DFT results

Task: estimate the rev-vdW-DF2 result for a SnSSe/SnS₂ van der Waals bilayer in AbC AbC stacking, upper SnSSe layer with S facing SnS₂, Se facing vacuum and Sn in between (sites lettered from the bottom, anions in capitals, strained to a common lattice) (remark: not checked against measurements).
Answer: E_VBM − E_vac (top side) -6.047 eV and conduction band edge with respect to the vacuum level above the slab -5.278 eV

Task: estimate the r2SCAN+rVV10 result for a vdW bilayer of Al₂Se₃ with α-In₂Se₃-type layers stacked AcBbA BcCaB and their four-coordinate sides in contact (sites lettered from the bottom, anions in capitals) (remark: not checked against measurements).
Answer: valence band maximum at 0.24 of the way from Γ to M relative to the upper vacuum level -6.848 eV, fraction of the VBM state localized on layer 1 from the bottom 99 %, fraction of the VBM state localized on layer 2 from the bottom 1 %, M-valley conduction band edge E_c relative to the vacuum level on the upper side -4.948 eV, proportion of the conduction-band-edge state localised in layer 1 from the bottom 28 % and proportion of the conduction-band-edge state localised in layer 2 from the bottom 72 %

Task: estimate the rev-vdW-DF2 with spin-orbit coupling result for the ZrSSe-on-GaSe heterobilayer in the AbbA BcA stacking, ZrSSe planes S-Zr-Se bottom to top (sites lettered from the bottom, anions in capitals, strained to a common lattice) (remark: not checked against measurements).
Answer: energy of the valence band top at the Gamma point measured from the vacuum level above -5.990 eV, fraction of the VBM state localized on layer 1 from the bottom 2 %, fraction of the VBM state localized on layer 2 from the bottom 98 %, M-valley conduction band edge E_c relative to the vacuum level on the upper side -5.366 eV, proportion of the conduction-band-edge state localised in layer 1 from the bottom 1 % and proportion of the conduction-band-edge state localised in layer 2 from the bottom 99 %

Q: What does rev-vdW-DF2 with spin-orbit coupling give for a bilayer of boron phosphide on MoSSe (S-Mo-Se from the bottom) in AbA Cb stacking (sites lettered from the bottom, anions in capitals, strained to a common lattice) (remark: not checked against measurements)?
A: The VBM at K relative to the vacuum level above is -5.077 eV, the fraction of the VBM state localized on layer 1 from the bottom is 80 %, the fraction of the VBM state localized on layer 2 from the bottom is 20 %, the K-valley conduction band edge E_c relative to the vacuum level on the upper side is -4.441 eV, the proportion of the conduction-band-edge state localised in layer 1 from the bottom is 4 % and the proportion of the conduction-band-edge state localised in layer 2 from the bottom is 96 %.

Q: What does DFT (PBEsol) give for one monolayer of SiGeSe₂ in the SnS structure type, oriented with Si,Se above and Ge,Se below (relaxed from a polar start) (remark: not checked against measurements; another form is lower than the polar one)?
A: The E_VBM − E_vac (top side) is -4.286 eV and the conduction band edge with respect to the vacuum level above the slab is -3.687 eV.

Task: estimate the optB86b-vdW result for a 4-layer stack of GaSe in AbbA CaaC BccB CbbC stacking (sites lettered from the bottom, anions in capitals) (remark: not checked against measurements).
Answer: E_VBM − E_vac (top side) -5.382 eV and conduction band edge with respect to the vacuum level above the slab -4.266 eV

Q: What does rev-vdW-DF2 give for a ZrSSe/HfSe₂ van der Waals bilayer in AbC AbC stacking, upper ZrSSe layer with Se facing HfSe₂, S facing vacuum and Zr in between (sites lettered from the bottom, anions in capitals, strained to a common lattice) (remark: not checked against measurements)?
A: The E_VBM − E_vac (top side) is -5.659 eV and the conduction band edge with respect to the vacuum level above the slab is -5.343 eV.

Task: estimate the rev-vdW-DF2 result for parallel bilayer CaI₂ with AbC BcA stacking (sites lettered from the bottom, anions in capitals) (remark: not checked against measurements).
Answer: E_VBM − E_vac (top side) -6.771 eV and conduction band edge with respect to the vacuum level above the slab -3.124 eV

Q: What does optB86b-vdW give for PtSSe (Se-Pt-S upward) on HfS₂, AbC AcB stacked heterobilayer (sites lettered from the bottom, anions in capitals, strained to a common lattice) (remark: not checked against measurements)?
A: The E_VBM − E_vac (top side) is -6.514 eV and the conduction band edge with respect to the vacuum level above the slab is -6.024 eV.

Q: What does rev-vdW-DF2 with spin-orbit coupling give for HfSSe on HfS₂ with the Se plane at the interface (Se-Hf-S upward), AbC BcA stacking (sites lettered from the bottom, anions in capitals, strained to a common lattice) (remark: not checked against measurements)?
A: The energy of the valence band top at the Gamma point measured from the vacuum level above is -5.692 eV, the fraction of the VBM state localized on layer 1 from the bottom is 0.00 %, the fraction of the VBM state localized on layer 2 from the bottom is 100 %, the M-valley conduction band edge E_c relative to the vacuum level on the upper side is -5.354 eV, the proportion of the conduction-band-edge state localised in layer 1 from the bottom is 68 % and the proportion of the conduction-band-edge state localised in layer 2 from the bottom is 32 %.

Q: What does rev-vdW-DF2 with spin-orbit coupling give for an antiparallel bilayer of CdI2-type ZnBr2 on PtSe2 in AbC AcB stacking (sites lettered from the bottom, anions in capitals, strained to a common lattice) (remark: not checked against measurements)?
A: The energy of the valence band top at the Gamma point measured from the vacuum level above is -5.460 eV, the fraction of the VBM state localized on layer 1 from the bottom is 100 %, the fraction of the VBM state localized on layer 2 from the bottom is 0.00 %, the conduction-band minimum E_CBM at fractional position 0.44 along Γ→M, with the vacuum level above set to zero is -4.312 eV, the proportion of the conduction-band-edge state localised in layer 1 from the bottom is 97 % and the proportion of the conduction-band-edge state localised in layer 2 from the bottom is 3 %.

Task: estimate the r2SCAN+rVV10 result for a bilayer of MoSSe (S-Mo-Se from the bottom) on MoSSe (Se-Mo-S from the bottom) in AbA BcB stacking (under a vertical pressure of 2 GPa, sites lettered from the bottom, anions in capitals) (remark: not checked against measurements).
Answer: energy of the valence band top at the Gamma point measured from the vacuum level above -4.752 eV, fraction of the VBM state localized on layer 1 from the bottom 46 %, fraction of the VBM state localized on layer 2 from the bottom 54 %, K-valley conduction band edge E_c relative to the vacuum level on the upper side -3.949 eV, proportion of the conduction-band-edge state localised in layer 1 from the bottom 100 % and proportion of the conduction-band-edge state localised in layer 2 from the bottom 0.00 %

Task: estimate the HSE06 on r2SCAN+rVV10 geometries result for the 2D heterojunction of monolayer HfSe₂ and polar α-In₂Se₃-structured monolayer In₂Te₃ (2×2 on √3×√3 cells, rotated by 30°, the polar layer strained to fit, the polar layer's dipole away from HfSe2, which lies on its sixfold side) (remark: not checked against measurements).
Answer: valence band maximum relative to the vacuum above (at 0.43 of the way from Γ to K in the supercell's folded zone) -6.017 eV, fraction of the VBM state localized on layer 1 from the bottom 100 %, fraction of the VBM state localized on layer 2 from the bottom 0.00 %, CBM at Γ of the folded supercell Brillouin zone, referenced to the top vacuum level -4.834 eV, proportion of the conduction-band-edge state localised in layer 1 from the bottom 1 % and proportion of the conduction-band-edge state localised in layer 2 from the bottom 99 %

Q: What does HSE06 on r2SCAN+rVV10 geometries give for a stack of 6 MoS₂ monolayers in AbA CaC AbA BcB AbA BcB order (sites lettered from the bottom, anions in capitals) (remark: not checked against measurements)?
A: The energy of the valence band top at the Gamma point measured from the vacuum level above is -5.774 eV, the fraction of the VBM state localized on layer 1 from the bottom is 1 %, the fraction of the VBM state localized on layer 2 from the bottom is 8 %, the fraction of the VBM state localized on layer 3 from the bottom is 25 %, the fraction of the VBM state localized on layer 4 from the bottom is 38 % and the fraction of the VBM state localized on layer 5 from the bottom is 22 %.

Task: estimate the optB86b-vdW result for a parallel-aligned van der Waals bilayer of WSi₂N₄ with an AbBcBbA bottom layer and a BcCaCcB top layer (under a vertical pressure of 2 GPa, sites lettered from the bottom, anions in capitals) (remark: not checked against measurements).
Answer: E_VBM − E_vac (top side) -5.049 eV and conduction band edge with respect to the vacuum level above the slab -3.216 eV

Task: estimate the optB86b-vdW result for a bilayer of BiTeI (Te-Bi-I from the bottom) in AbC BaC stacking (sites lettered from the bottom, anions in capitals) (remark: not checked against measurements).
Answer: E_VBM − E_vac (top side) -6.017 eV and conduction band edge with respect to the vacuum level above the slab -4.805 eV

Task: estimate the rev-vdW-DF2 result for an antiparallel bilayer of H-WTe2 on ZrS2 in AbC AcA stacking (sites lettered from the bottom, anions in capitals, strained to a common lattice) (remark: not checked against measurements; rough, as the gap is nearly or fully closed).
Answer: E_VBM − E_vac (top side) -4.980 eV and conduction band edge with respect to the vacuum level above the slab -5.060 eV

Task: estimate the rev-vdW-DF2 result for an antiparallel bilayer of GaSe-type AlS on GaS in AbbA BaaB stacking (sites lettered from the bottom, anions in capitals, strained to a common lattice) (remark: not checked against measurements).
Answer: E_VBM − E_vac (top side) -6.177 eV and conduction band edge with respect to the vacuum level above the slab -4.329 eV